First-principles data

Calculations on a (100) slab of Nb5V in C2/m (19.4 Å thick layer) with DFT (PBEsol) yield a mean density of states in a window of roughly ±0.2 eV centred on EF of 1.346 states/eV per atom.

With r2SCAN meta-GGA, we obtain for a thin film exposing the (110) face of Ti3W2Zn (~9 Å thick, outermost Ti replaced by Hf) a mean density of states in a window of roughly ±0.2 eV centred on EF of 0.994 states/eV per atom.

Calculations on the (100) surface of SrRh2SiAs in I4mm (4.1 Å film) with r2SCAN meta-GGA (remark: doubtful) yield a mean density of states in a window of roughly ±0.2 eV centred on EF of 0.481 states/eV per atom.

Calculations on the (101) surface of Ti5Se4 in I4/m (6.5 Å film) with HSE06 hybrid DFT yield a mean density of states in a window of roughly ±0.2 eV centred on EF of 0.609 states/eV per atom.

Calculations on a (110) slab of Sc5Si2Te2 in Cmce (12.9 Å thick layer) with r2SCAN meta-GGA yield a mean density of states in a window of roughly ±0.2 eV centred on EF of 0.957 states/eV per atom.

Calculations on a (110) slab of Ru4IrNiAl4 in P4mm (8.3 Å thick layer) with MS-PBEl yield a mean density of states in a window of roughly ±0.2 eV centred on EF of 0.942 states/eV per atom.

With DFT (PBEsol), we obtain for a (110) slab of PdNi2Al3 in P4/mmm (10.3 Å thick layer) a mean density of states in a window of roughly ±0.2 eV centred on EF of 0.449 states/eV per atom.

Calculations on Mg3La2Pd2 in C2/m with mBEEF yield a mean density of states in a window of roughly ±0.2 eV centred on EF of 0.625 states/eV per atom.